First-principles data

Compound; Symmetry; Case; Functional; Remark; Result
the reaction CCCHCO* → CHCC* + CO* on Ru(10-11); -; -; harmonic transition-state theory on r2SCAN+rVV10//rev-vdW-DF2; the same calculation in rev-vdW-DF2 missed its lab check on barriers; "log10 k_f(200 °C) in s⁻¹ 7.6; log10 k_f(300 °C) in s⁻¹ 8.7; log10 k_f(400 °C) in s⁻¹ 9.5; log10 of the reverse rate constant in s⁻¹ at 300 °C, per site at unit coverages -0.1"
gaseous SbMe2(NCO); -; name: (isocyanato)dimethylantimony; ωB97M-V//ωB97X-D3(BJ); -; E(cation//cation) − E(cation//neutral) -0.44 eV
Me-amd adsorbed on Si-terminated CoSi2(111); -; Me-amd: N,N'-dimethylacetamidinate; RPBE//rev-vdW-DF2; the same calculation in rev-vdW-DF2 missed its lab check; formation energy referenced to gas-phase CH4, NH3 and H2 5.01 eV
wurtzite AlN doped with Hf (6.25% of cation sites), charge-compensated by cation vacancies (2.08% of cation sites); -; (0001) film, -2% biaxial strain, one Al44Hf3N48 SQS; DFT (LDA); not checked against measurements; "static k value perpendicular to the c-axis at fixed strain 8.42; static k value along c at fixed strain 10.04"
Si(100)-(2×1):F with one F on each dimer atom; -; etch step (*Si)2(*SiF)Si• + CCl4(g) → (*Si)2(*SiF)SiCl + CCl3(g) (the dangling bond taking Cl from CCl4), lateral cell area of 1.18 nm²; RPBE//r2SCAN+rVV10; "r2SCAN+rVV10 missed its lab check on barriers; no saddle was found; semilocal DFT tends to lower or remove radicals' barriers; the barrier from the intact adsorbed state is unknown"; E_a,overall (largest rise from any state to a later one, incl. desorption) 0.00 eV
amorphous InGaZnO4 (cooled at 270 K/ps); -; "O atom (bonded to 1 In, 2 Ga and 1 Zn; 3.94 Å from the defect) at interstitial H (charge -1; as a hydroxyl; nearest metals Zn at 2.6 Å, In at 2.6 Å, In at 2.7 Å, Ga at 3.0 Å and In at 3.4 Å)"; DFT (r2SCAN); "such values missed their lab check; a learned potential made the glass; metals trap two of the electrons, and in HSE06 such forms are almost never as stable as charge +1"; "¹⁷O quadrupole coupling constant (C_Q) 3.38 MHz; electric field gradient asymmetry parameter 0.74"
tetragonal Al3Ti; I4/mmm; cobalt atom occupying a titanium lattice site (Co_Ti), D0₂₂ phase; r2SCAN + defect scattering theory; "not checked against measurements; it's magnetic in only some functionals"; "Δρ_0,avg/c in the dilute limit 39.6 μΩ cm per at.%; specific residual resistivity along the a axis (dilute limit) 36.2 μΩ cm per at.%; specific residual resistivity along the c axis (dilute limit) 46.2 μΩ cm per at.%"
cubic Cu; Fm-3m; N atoms dispersed at random in the lattice interstices, mean over directions with stationary atoms, 12.0 defects for every 100 sites of the host lattice; LDA + Kubo-Greenwood on PBEsol geometries; not checked against measurements; "residual resistivity ρ_0 130 μΩ-cm; specific residual resistivity of the defects ρ_0/c 11 μΩ cm per % of sites"
Al(NMe2)3 adsorbed on bare C54-TiSi2(001); -; molecular adsorbate, areal density 0.64 nm⁻²; r2SCAN+rVV10; "not checked against measurements; the thin slab distorts; counts from the monomer, though the vapour can be largely dimers; the surface is metastable, as it has a lower form"; E_ads (negative for stable adsorption) -3.09 eV
amorphous indium gallium zinc oxide with an atomic ratio of In:Ga:Zn = 5:1:3; -; "Zn atom (with a share of the trapped electrons; neighbours O at 1.95, 2.10 and 2.28 Å; nearest metal In at 2.68 Å; 2.45 Å from the defect) at interstitial H (charge -1; as a hydroxyl; nearest metals Zn at 2.4 Å, Zn at 2.4 Å, In at 2.7 Å, In at 2.7 Å and Ga at 2.7 Å)"; DFT (r2SCAN); "a learned potential made the glass; it may ionize in a larger cell; metals trap two of the electrons, and in HSE06 such forms are almost never as stable as charge +1"; increase in s-electron count within the atomic sphere relative to the same atom without the defect 0.08
4H-SiC; -; palladium atom occupying a silicon lattice site (Pd_Si), h configuration on the Si sublattice, M(q = +1) = 1 μ_B, M(q = 0) = 2 μ_B; DD-r2SCAN; such barriers missed their lab check, and real ones can be far lower; hole capture barrier from Marcus theory (initial charge state 0) 0.53 eV
rutile TiO2 with 1 Ba for Ti and 1 O vacancy in 16 formula units; -; lowest arrangement found, stress-free, space group P1, the ideal rutile cell's axes a ≤ b; r2SCAN+rVV10; "this method missed its lab check; the rutile cell is partly reconstructed; the rutile cell can't hold a distortion that may lower it; the cell is polar, so this may be a frozen ferroelectric's response; undoped rutile TiO2 comes out much too soft"; "soft-mode frequency along the a axis 164 1/cm; soft-mode frequency along the b axis 194 1/cm; soft-mode frequency (E ∥ c) 211 1/cm; fractional soft-mode contribution to ε_ion along a 0.12; soft-mode share of the b-axis lattice permittivity 0.09; soft-mode dielectric strength normalised to the sum over all polar phonons (E ∥ c) 0.09"
amorphous indium gallium zinc oxide with an atomic ratio of In:Ga:Zn = 1:3:6; -; "Ga atom (with a share of the trapped electrons; neighbours O at 1.84, 1.85 and 2.02 Å; nearest metal Ga at 2.51 Å; 1.67 Å from the defect) at an O vacancy (charge 0; the missing O was bonded to 1 In, 2 Ga and 1 Zn; nearest metals Ga at 1.7 Å, Ga at 1.7 Å, Zn at 1.8 Å, In at 2.7 Å and Ga at 3.2 Å)"; HSE06 on r2SCAN geometries; "such values missed their lab check; a learned potential made the glass"; "⁷¹Ga NMR quadrupolar coupling parameter C_Q 30.9 MHz; electric field gradient asymmetry parameter 0.25"
wurtzite GaN with Lu on 33.3% of the cation sites; -; (0001) film at -3% biaxial strain, one quasi-random Ga32Lu16N48 cell; DFT (r2SCAN); not checked against measurements; piezoelectrically stiffened longitudinal sound velocity along the c axis 6.06 km/s
cubic SnP; -; -; DFT (PBEsol); not checked against measurements; ρ₀ × λ, isotropic constant electron mean free path 8.90 ×10⁻¹⁶ Ω m²
amorphous In-Ga-O with In:Ga = 1:1; -; "O atom (bonded to 3 In and 1 Ga; 3.19 Å from the defect) at an O vacancy holding two H (charge +2; as one H on metal and a hydroxyl; the missing O was bonded to 1 In and 2 Ga; nearest metals In at 2.0 Å, Ga at 2.2 Å, Ga at 2.2 Å, Ga at 3.2 Å and In at 3.3 Å)"; LAK on r2SCAN geometries; "such values missed their lab check; a learned potential made the glass; the structure isn't a minimum in HSE06"; ¹⁷O quadrupole coupling constant (C_Q) -1.94 MHz
GaN; P63mc; ordered alloy with Sc on 1 of 6 Ga sites, wurtzite structure, neutral Ga5ScN6 cell of symmetry P31m, in tension along [0001], other stresses relaxed; DFT (r2SCAN); -; "Ga-N bond length (most elongated bond of this type) under a tensile strain of 12.5% 2.218 angstrom; Ga-N bond length (most elongated bond of this type) under a tensile strain of 13.9% 2.297 angstrom; Ga-N bond length (most elongated bond of this type) under a tensile strain of 14.5% 2.338 angstrom; Ga-N bond length (most elongated bond of this type) under a tensile strain of 15% 2.380 angstrom; Ga-N bond length (most elongated bond of this type) under a tensile strain of 15.3% 2.395 angstrom; Ga-N bond length (most elongated bond of this type) under a tensile strain of 15.6% 2.424 angstrom"
amorphous SiO2 with 4.1 OH per nm²; -; "C atom (in a molecule with no bond to the surface; bonded to 2 H and 2 C; one of 2 alike) of intact adsorbed BuNH2, coverage 0.69 per nm²"; PBEsol ΔSCF on r2SCAN+rVV10 geometries; "its lab check passed, but had no case like this; one small patch, and a learned potential made the glass; the surface is metastable, as it has a lower form"; C 1s BE (vs. E_vac of the adsorbate-free surface, one-point calibration to experiment) 289.88 eV
BH2Br* → BHBr* + H* on Mo(321); -; -; optB88-vdW//rev-vdW-DF2; not checked against measurements; ΔE_rxn (species adsorbed separately) 0.06 eV
gas-phase proton-transfer reaction NbCl5 + HI → NbCl4I + HCl; -; -; ωB97X-D3(BJ); -; "Nb–Cl bond distance (reacting bond, first reactant) 2.30 angstrom; Mayer bond order (MBO) of the reactive Nb–Cl bond in the first reactant 1.13; Nb partial charge in the first reactant (Hirshfeld scheme) 0.74 e; reacting H-I bond distance in reactant 2 1.61 angstrom; H-I Mayer BO (reacting bond, reactant 2) 0.99"
t-phase (P42/nmc) Hf0.5Zr0.5O2 with Ge dopants on 6.25% of cation sites and non-charge-compensating vacancies on 1.56% of O sites; -; zero pressure, one Hf15Zr15Ge2O63 SQS; DFT (PBEsol); "not checked against measurements; the tetragonal cell is distorted, and is tetragonal only on average"; calculated band gap (counting any defect levels) 2.85 eV
Ru(EtCp)2 adsorbed on β-Si3N4(0001) with 6.0 F and 6.0 NH per nm²; -; molecular adsorbate, areal density 0.67 nm⁻²; rev-vdW-DF2//r2SCAN+rVV10; not checked against measurements; E_ads (negative for stable adsorption) -0.62 eV
gas-phase reaction MoOCl3 + H2 → Mo(O)HCl2 + HCl; -; -; transition-state theory on CCSD(T)//PBE0-D3(BJ); not checked against measurements; "log10(k′/s⁻¹), with k′ the pseudo-first-order rate constant at 100 Pa co-reactant and 200 °C -6.9; log10(k′/s⁻¹), with k′ the pseudo-first-order rate constant at 100 Pa co-reactant and 300 °C -5.0; log10(k′/s⁻¹), with k′ the pseudo-first-order rate constant at 100 Pa co-reactant and 400 °C -3.6"
monoclinic HfO2; P21/c; tin atom occupying a hafnium lattice site (Sn_Hf), net spin moment: 0 μB for charge 0, 1 μB for charge -1; DFT (r2SCAN); "one charge is never the lowest (negative U); the host also self-traps holes; from an extrapolated curve; such barriers missed their lab check, and real ones can be far lower"; hole capture barrier from Marcus theory (initial charge state -1) 2.07 eV